LiCa5V3O9 (Cm)
functional: hybrid DFT (HSE06)
computed band gap: 1.29 eV

ZnSn(BO3)2 (R-3)
functional: hybrid DFT (HSE06)
computed band gap: 5.13 eV

SrBe3O4 (P-62c, hexagonal)
functional: hybrid DFT (HSE06)
computed band gap: 5.73 eV

MgZnAl2As2Te2 (P-421m)
functional: hybrid DFT (HSE06)
computed band gap: 2.45 eV

Ca16NiS15 (Im-3m)
functional: hybrid DFT (HSE06)
computed band gap: 2.40 eV

Mg32TeSe25S6 (R3m)
functional: hybrid DFT (HSE06)
computed band gap: 2.58 eV

Sc3Hf2Pt2Cu3Sn5 (C2, monoclinic)
functional: hybrid DFT (HSE06)
computed band gap: 0.18 eV

In7Te8Cl5 (P321, trigonal)
functional: r²SCAN+rVV10
computed band gap: 1.23 eV